- NiCdBi [F-43m]: r2SCAN K0 84 GPa
- A15 Mo3Ge, neutral V_Mo defect: r2SCAN change in net spin moment caused by a single vacancy 0.00 μ_B
- Lu7Nb8CrC16 [P-1], no spin: r2SCAN average volume per atom 12.2 Å^3/atom
- Hf2NbIn [Cmcm, No. 63], (010) surface: r2SCAN+rVV10 surface energy per unit area 2.01 J m-2
- Ba24CoSn7O40 [I-4, No. 82]: HSE06 computed bandgap 2.20 eV
- K3Au3Sb2 [R-3m]: r2SCAN+rVV10 mass per unit volume 6.71 g/cm³, formation energy ΔEcp relative to the most competing phases -31 meV/atom, energy of cohesion 2.98 eV/atom
- gadolinium orthoaluminate perovskite: r2SCAN mass per unit volume 7.44 g/cm³, formation energy ΔEcp relative to the most competing phases -19 meV/atom, energy of cohesion 6.81 eV/atom [experiment: density 7.44 g/cm³ (perovskite, from unit-cell volume)]
- Ti3SiN [Cmcm, No. 63]: r2SCAN mass per unit volume 4.74 g/cm³, formation energy ΔEcp relative to the most competing phases -37 meV/atom, energy of cohesion 5.98 eV/atom, D(EF) 0.46 per eV per atom
- La3SiCl3 [I4_132, No. 214], (110) surface: r2SCAN surface energy per unit area 0.50 J m-2
- YAgAl2 [R-3m, No. 166], (0001) surface: r2SCAN H2O adsorption energy ΔE_ads in the molecular state from r2SCAN -0.99 eV
- hexagonal GdPdAl: r2SCAN surface energy γ of the lowest-energy face in its most stable termination 1.26 J m-2
- Gd(CN2)Cl [P21/m]: r2SCAN+U, at the ground state's structure estimated depth of the Ce³⁺ 5d level below the conduction band edge 0.14 eV
- Sr8Bi5Br [I-4, No. 82]: r2SCAN+rVV10 mass per unit volume 5.92 g/cm³, formation energy ΔEcp relative to the most competing phases 18 meV/atom, energy of cohesion 3.41 eV/atom
- HoSbTe3 [R3m, No. 160]: r2SCAN+rVV10 G 21 GPa, Young's modulus 51 GPa
- Sr3Ir [Cmcm, No. 63], (010) surface: r2SCAN+rVV10 surface energy per unit area 0.37 J m-2
- HfTaC2 [I4_1/amd, No. 141]: r2SCAN computed bandgap 0.00 eV